β-tridymite SiO2 (P6_3/mmc), +2.25% shear strain between [11-20] and [0001] by B1WC → calculated bandgap energy 7.2 eV [lab value: unstrained SiO2 (phase not stated): band gap = 9.0 eV (indirect)]